Calculated properties

Compound & Space group & Method & Volume per atom [Å³/atom] \\
\hline
CuAu2SbSe4 & I-4 & GGA-PBEsol & 24.8 \\